transition-state theory on rev-vdW-DF2//r²SCAN+rVV10 run on amorphous HfO2 with 6.7 OH/nm², reaction [C3H4F3S]* + HfCl4 → Cl* + [C3H4F3S]HfCl3 at a full inhibitor layer of CF3C2H4SH (bound by CF3C2H4SH + OH* → C3H4SF3* + H2O; 3.3 per nm²), lateral cell area 1.19 nm², under 10 Pa of gas (remark: not checked against measurements; from a constrained structure, not a true saddle; in the adsorbed product the ligand only bridges to the surface; one patch of a glass that a learned potential made; the constraint may raise the top; the products lie above the transition state; the separated products may be too high; with estimated vibrations) finished: log10 of the net rate per site in s⁻¹ at 150 °C, ignoring competing reactions = 1.1, log10 of the net rate per site in s⁻¹ at 250 °C, ignoring competing reactions = 0.6, log10 of the net rate per site in s⁻¹ at 350 °C, ignoring competing reactions = 0.3
transition-state theory on rev-vdW-DF2//r²SCAN+rVV10 run on methylated amorphous SiO2 with 2.8 Si-CH3/nm² and 1.4 OH/nm² (model of SiOCH), reaction [C4H9O3P]H* + Ru(EtCp)(dmpd) → [C4H9O3P]Ru(EtCp)* + Hdmpd (Ru(EtCp)(dmpd) = (2,4-dimethylpentadienyl)(ethylcyclopentadienyl)ruthenium) at a full inhibitor layer of butylphosphonic acid (bound by BuPO3H2 + OH* → PC4H10O3* + H2O; 0.7 per nm²), lateral cell area 1.45 nm², under 10 Pa of gas (remark: not checked against measurements; from a constrained structure, not a true saddle; one patch of a glass that a learned potential made; the slab may have a lower form; the top may be a constrained point on the way into the layer; with estimated vibrations) finished: log10 of the net rate per site in s⁻¹ at 150 °C, ignoring competing reactions = -11.7, log10 of the net rate per site in s⁻¹ at 250 °C, ignoring competing reactions = -9.7, log10 of the net rate per site in s⁻¹ at 350 °C, ignoring competing reactions = -8.3
transition-state theory on optB88-vdW//r²SCAN+rVV10 run on bare Cu(111), reaction Hf(NMe2)4 → Hf(NMe2)3* + NMe2* (Hf(NMe2)4 = tetrakis(dimethylamido)hafnium) at a full inhibitor layer of butanoic acid (bound by nPrCOOH → C4H7O2* + ½ H2; 6.1 per nm²), 1.48 nm² cell, gas at 10 Pa (remark: not checked against measurements; a lower path may exist; a structure isn't fully relaxed; from a constrained structure, not a true saddle; the final products' energy is unknown; the inhibitors move aside, over an unknown barrier; with estimated vibrations) finished: log10 of the net rate per site in s⁻¹ at 150 °C, ignoring competing reactions = -71.2, log10 of the net rate per site in s⁻¹ at 250 °C, ignoring competing reactions = -58.6, log10 of the net rate per site in s⁻¹ at 350 °C, ignoring competing reactions = -50.1